InAlP2 (I-42d, No. 122) | PBEsol | static dielectric constant 12.1
RbIrTe2 (P63/mmc, No. 194) | r2SCAN | static dielectric constant 12.5
Zn3CdSSe2Te (P1), +0.8% uniaxial strain along [001] | PBEsol (remark: doubtful) | static dielectric constant 11.0
BiTeF (P63mc, No. 186), under biaxial strain of +2% in the (0001) plane | PBEsol | static dielectric constant 40.1
Al6P5As (C222, No. 21) | PBEsol | static dielectric constant 10.7
AuGaSnS4 (I-4, No. 82) | PBEsol (remark: doubtful) | static dielectric constant 13.9
Na2Li2SnO4 (C2/m) | r2SCAN | static dielectric constant 7.1
Ba4Sr2Se3Te3 (P-1, No. 2) | r2SCAN | static dielectric constant 12.0
K2GeH6 (P-3m1, No. 164) | PBEsol (remark: doubtful) | static dielectric constant 8.3
chalcopyrite AgAlSe2 (I-42d), at 0.5 GPa | r2SCAN | static dielectric constant 8.4
Li2ClBr (P-4m2, No. 115), at 1 GPa | r²SCAN+D3(BJ) | static dielectric constant 4.3
AgAlO2 (P63/mmc), -1.5% biaxial strain in the (11-20) plane | r2SCAN | static dielectric constant 10.0
CaY2S3O (Cm, No. 8) | PBEsol | static dielectric constant 13.7
BiNbO4 (C2/c, No. 15) | r2SCAN | static dielectric constant 59.9; vs experiment: BiNbO4 (Pnna): static permittivity 42.7 (ceramic, microwave, with 0.8 wt% V2O5 sintering aid, sintered 960 C)
Pb3O4 (Pbam, No. 55), +1.5% [010] uniaxial strain | r2SCAN | static dielectric constant 23.5; vs experiment: unstrained Pb3O4 (P42/mbc): static permittivity 17.8
Mg2CdHgSe4 (I-4, No. 82) | PBEsol (remark: doubtful) | static dielectric constant 10.8
K3ClBr2 (P-3m1, No. 164), at 0.5 GPa | r2SCAN | static dielectric constant 4.6
LiHgBiF6 (P3, No. 143) | r2SCAN (remark: doubtful: two programs disagree under PBEsol) | static dielectric constant 35.6
B3N2P (C222, No. 21) | PBEsol (remark: doubtful) | static dielectric constant 8.9
KAlSe2O8 (C2/m) | r2SCAN | static dielectric constant 6.3
Sr4HfGe3O12 (P-1, No. 2), with the lattice vectors of Ca4HfGe3O12 | r2SCAN | static dielectric constant 17.6
Ta2O5 (C2/m, No. 12), under biaxial strain of -1% in the (100) plane | PBEsol | static dielectric constant 17.9; vs experiment: unstrained Ta2O5 (phase not stated): static permittivity 27 (293 K)
CsICl2 (P63/mmc, No. 194) | PBEsol | static dielectric constant 5.4
K2Ba2BiSb (P-4m2, No. 115), under biaxial strain of -1.5% in the (100) plane | PBEsol (remark: doubtful) | static dielectric constant 9.9
MgCd4SSe4 (Imm2, No. 44) | PBEsol (remark: doubtful) | static dielectric constant 10.1
TiSi4C5 (I-4, No. 82), under biaxial strain of +2.4% in the (001) plane | r2SCAN | static dielectric constant 13.3
K3Li3P2 (R-3m, No. 166) | r2SCAN | static dielectric constant 14.3
MgZn5SSe5 (Pm, No. 6) | r2SCAN | static dielectric constant 8.9
Mg6S2Te3Se (Cm, No. 8) | r2SCAN | static dielectric constant 7.2
Ca3CdO4 (Pmmm, No. 47) | PBEsol | static dielectric constant 16.4
Rb2MgCl4 (I4/mmm, No. 139) | r²SCAN+D3(BJ)-ATM | static dielectric constant 6.4
Cs3RbPd2Se4 (C2, No. 5) | PBEsol (remark: doubtful) | static dielectric constant 10.3